Calculated properties

RuPd5GeSi2 (space group Amm2)
functional: PBEsol
lowest zone-center optical phonon frequency (negative if imaginary): 36.72 1/cm